crystal  space group  method  V/N [Å^3/atom]
triclinic Bi₂K₂O₅  P1  r²SCAN  19.5